DFT results

r2SCAN+rVV10 run on amorphous Y2O3, reaction Y-O + HF → Y-F + H-O of one molecule with one Y-O bond, at one 2.21 Å bond picked as typical, with the attacked Y bonded to 6 O, and the leaving O to 4 Y at angles of 94°, 106° and 132° to the bond (remark: a learned potential made the glass; other bonds change too; the molecule falls apart with no barrier; the attacked bond doesn't fully break) finished: reaction-energy zero-point correction ΔZPE (free gas and pristine glass as reference) = 0.10 eV
HSE run on Mg-substituted polar orthorhombic HfO2 with Mg on 9.38% of cation sites and 4.69% of the O sites vacant to compensate it, zero stress, single Hf29Mg3O61 SQS, single domain, axis 1 ∥ long axis, axis 3 ∥ P (fluorite reference) (remark: not checked against measurements) finished: elastic constant C11 = 323 GPa, elastic constant C22 = 380 GPa, elastic constant C33 = 382 GPa, elastic constant C23 = 120 GPa, elastic constant C13 = 96 GPa, elastic constant C12 = 125 GPa